Simulation summary

rev-vdW-DF2 run on the reaction HCOOH* → CHOH* + O* on Mo(110) precovered with 2.3 (Cp) per nm², 1.75 nm² cell (remark: this method missed its lab check on clean surfaces' barriers; the barrier may be too high, as the path starts above the reactants' lowest state; any barrier to entering the layer is left out) finished: E_TS relative to the gas-phase reactant = -1.18 eV
RPBE//rev-vdW-DF2 run on dissociation of adsorbed CH3CH2CH2CH3 into CH3CH2CH2CH2* and H* on Al-terminated θ-CuAl2(001) finished: E_TS relative to the gas-phase reactant = 1.80 eV
rev-vdW-DF2 run on decomposition of SiH4* into SiH3* and H* over Si-terminated C54 TiSi2(111) with CH3CH(CH3)O preadsorbed at 4.4 × 10¹⁴ cm⁻², 1.36 nm² cell (remark: this method missed its lab check on clean surfaces' barriers; the layer has a lower arrangement that the search missed; the surface itself rearranges; counts from the reactant's rearranged layer; the top may be too high, as its layer is in a higher form than the reactant's; the search may have missed a lower arrangement of the layer) finished: E_TS relative to the gas-phase reactant = 0.54 eV
RPBE//rev-vdW-DF2 run on the reaction Mo(C6H6)2* → Mo(C6H6)* + C6H6* on Si-terminated tetragonal MoSi2(112) (remark: the path may rise further; only an estimate, as no saddle converged) finished: E_TS relative to the gas-phase reactant = 2.18 eV
rev-vdW-DF2 run on the reaction Ru(acac)3* → Ru(CH3C(O)CHC(CH2)O)(acac)2* + H* on Ru(0001) precovered with 5.0 O per nm², 1.59 nm² cell, acac: acetylacetonate (remark: this method missed its lab check on clean surfaces' barriers; any barrier to entering the layer is left out) finished: E_TS relative to the gas-phase reactant = -2.49 eV
rev-vdW-DF2 run on reaction Rh(C2H4)2(Cp)* → Rh(cyclo[CCHCHCHCH])(C2H4)2* + H* on Rh(111) precovered with 12.7 H per nm², 1.57 nm² cell (remark: this method missed its lab check on clean surfaces' barriers; any barrier to entering the layer is left out) finished: E_TS relative to the gas-phase reactant = -0.65 eV
RPBE//rev-vdW-DF2 run on surface reaction cyclo[C(CH2CH3)CH2CH2CH2CH]* → cyclo[C(CH2CH3)CH2CH2CHCH]* + H* over the Si-terminated (111) plane of CoSi2 finished: E_TS relative to the gas-phase reactant = 1.49 eV
RPBE//rev-vdW-DF2 run on the reaction Al(Me-amd)(C2H5)2* → Al(Me-amd)(C2H5)* + C2H5* on Al/Sc-terminated Al3Sc(111), Me-amd: N,N'-dimethylacetamidinate finished: E_TS relative to the gas-phase reactant = 1.05 eV
RPBE//rev-vdW-DF2 run on N(CH3)2* + SiCl3* formation from SiCl3N(CH3)2* on the (210) plane of TiSi with a terminating Si layer (unit cell edges b < c < a) (remark: only an estimate, as no saddle converged) finished: E_TS relative to the gas-phase reactant = 1.50 eV
RPBE//rev-vdW-DF2 run on elementary step SiH2(CH3)2* + * → SiH2CH3* + CH3* on Co(0001) (remark: the path may rise further; it probably has a faster way to split; only an estimate, as no saddle converged; further bonds break past the saddle) finished: E_TS relative to the gas-phase reactant = 0.47 eV
rev-vdW-DF2 run on NH3* → NH2* + H* on Ir(111) precovered with 13.6 F/nm², 1.03 nm² cell (remark: this method missed its lab check on clean surfaces' barriers; any barrier to entering the layer is left out) finished: E_TS relative to the gas-phase reactant = -0.84 eV
r2SCAN+rVV10//rev-vdW-DF2 run on SiH3OC(CH3)(CHC(CH3)(O))* → acac* + SiH3* on the Si-terminated (011) surface of MnP-type RhSi (b < a < c), acac: acetylacetonate (remark: the same calculation in rev-vdW-DF2 missed its lab check; DFT didn't follow the whole path) finished: E_TS relative to the gas-phase reactant = -1.28 eV
RPBE//rev-vdW-DF2 run on the reaction HCl* → Cl* + H* on Ru/Si-terminated CsCl-type RuSi(110) finished: E_TS relative to the gas-phase reactant = 0.33 eV
r2SCAN+rVV10//rev-vdW-DF2 run on reaction Co(EtCp)2* → Co(cyclo[C(CHCH3)CHCHCHCH])(EtCp)* + H* on Al/Co-terminated CoAl(110) precovered with 1.9 CH3CH(CH2)CH3 per nm², 1.6 nm² cell (remark: the same calculation in rev-vdW-DF2 missed its lab check on clean surfaces' barriers; the program warned about an electronic state; any barrier to entering the layer is left out; the slab's lower magnetic state isn't used) finished: E_TS relative to the gas-phase reactant = -0.72 eV
optB88-vdW//rev-vdW-DF2 run on SiI3OC(CH3)(CHC(CH3)(O))* → acac* + SiI3* on the Si-terminated IrSi(011) surface (b < a < c), acac: acetylacetonate (remark: the same calculation in rev-vdW-DF2 missed its lab check; only an estimate, as no saddle converged; further bonds break past the saddle) finished: E_TS relative to the gas-phase reactant = -1.81 eV
RPBE//rev-vdW-DF2 run on decomposition of surface-bound SiF3N(CH3)2 to surface-bound N(CH3)2 and SiF3 on silicon-terminated tetragonal WSi2(112) finished: E_TS relative to the gas-phase reactant = 0.97 eV